amorphous InGaZnO4 of low density (5.53 g/cm³), O atom (bonded to 2 In and 1 Ga at 1.90 to 2.18 Å), defect-free, quenched sample 6 by r2SCAN (remark: such values missed their lab check; a learned potential made the glass) => NQCC C_Q for ¹⁷O 5.64 MHz, quadrupolar asymmetry 0.18
amorphous 1:3:2 indium-gallium-zinc oxide, O atom (bonded to 1 Ga and 2 Zn; 3.58 Å from the defect) at interstitial H (charge -1; as a hydroxyl; nearest metals Ga at 2.5 Å, Zn at 2.5 Å, Ga at 2.6 Å, In at 3.0 Å and Zn at 3.4 Å) by LAK on r²SCAN geometries (remark: such values missed their lab check; a learned potential made the glass; metals trap two of the electrons, and in HSE06 such forms are almost never as stable as charge +1) => NQCC C_Q for ¹⁷O 4.85 MHz
amorphous 10:1:1 indium-gallium-zinc oxide, O atom (bonded to 3 In and 1 Ga; 2.88 Å from the defect) at an O vacancy holding one H (charge -1; as H on metal; the missing O was bonded to 3 In and 1 Zn; nearest metals In at 1.7 Å, In at 2.0 Å, In at 2.3 Å, In at 3.5 Å and In at 3.9 Å) by HSE06 on r²SCAN geometries (remark: such values missed their lab check; a learned potential made the glass; it may ionize in a larger cell; metals trap two of the electrons, and in HSE06 such forms are almost never as stable as charge +1) => NQCC C_Q for ¹⁷O -3.38 MHz
amorphous In-Ga-Zn oxide (In:Ga:Zn = 1:1:2), O atom (bonded to 1 In and 2 Ga at 1.87 to 2.16 Å), defect-free, quenched sample 4 by HSE06 on r²SCAN geometries (remark: such values missed their lab check; a learned potential made the glass) => NQCC C_Q for ¹⁷O 6.31 MHz